First-principles data

Pt4In7Fe (Fd-3m) (two widely spaced dopants) was studied in r2SCAN (remark: doubtful: the run may have ended in a false, metastable or unconverged electronic or spin state), where its defect–defect interaction energy (negative if attractive) equals -0.156 eV. An antimony atom occupying a phosphorus lattice site (SbP) (site 4 of 4) in In2GaP3 (Pmm2) (1 out of 12) was studied in vdW-DF-C09 (remark: doubtful: it includes the strain energy of another functional's geometry), where its energy of substitution equals 0.72 eV. CsRb4I5 (R-3m) was studied in r2SCAN, where its harmonic average of the effective mass of holes over crystal directions equals 1.277 m0. A neutral vanadium antisite on the aluminum site in VMoMnFeAl (R3m) (35-atom supercell, referenced to the pure elements) was studied in SCAN+rVV10 (remark: doubtful: it includes the strain energy of another functional's geometry), where its E_form equals 1.07 eV. Al6N5P (R3) was studied in r2SCAN, where its median energy of optical transitions equals 7.852 eV. A neutral O vacancy (next to 2 La and 2 Lu) in La4YLuO9 (Cm) (30-atom cell, from the pure elements) was studied in r2SCAN+D3(BJ), where its E_form equals 7.00 eV. Within HSE06, a phosphorus atom occupying a sulfur lattice site (PS) (site 3 of 3) in TeS (P1) (1 out of 12) is found to have a computed widest DOS gap near the Fermi level E_F of 0.795 eV and a computed electronic gap between occupied and empty levels of 0.000 eV. Within r2SCAN+SOC, a (110)-oriented surface of MgZrPtAg (F-43m) (9.3 Å thick) (remark: doubtful: it includes the strain energy of another functional's geometry) is found to have a surface energy per unit area of 1.32 J/m^2. The (11-20) surface of CoCu6Al (R-3m) (4.0 Å film) was studied in HISS (remark: doubtful: it includes the strain energy of another functional's geometry), where its surface energy per unit area equals 1.45 J/m^2. Within LDA, a (11-20)-oriented surface of CsLiHgF6 (P312) (10.9 Å thick) (remark: doubtful: the cells may differ in a second way, such as a distortion that only some of them made, so their differences needn't come from the stated change) is found to have an EA of 7.73 eV. A neutral missing tungsten atom (Va_W) (site 2 of 4) in TiVW4N6 (Pm) (24-atom supercell) was studied in PBEsol, where its N(E) within ~0.4 eV of E_F equals 0.215 states/eV per atom. A (110)-oriented surface of Ti2Mo2Ru (I4/mmm) (6.5 Å thick) was studied in r2SCAN, where its mean nearest-neighbor separation equals 2.582 Å, its film thickness (nucleus to nucleus) equals 4.322 Å and its shortest interatomic distance equals 2.543 Å.